With DFT (LDA), we obtain for orthorhombic BaO2 (barium dioxide) (#71) a calculated band gap Eg of 1.86 eV.